Simulation summary

Sn dissolved interstitially in low-k organosilicate glass (SiCOH) with two CH3 groups for every three Si, Fermi level at mid-gap by DFT (r2SCAN) (remark: not checked against measurements; the glass is a bond-switching model; a higher charge may be more stable; no lower charge was tried) -> most stable charge state 0.00 e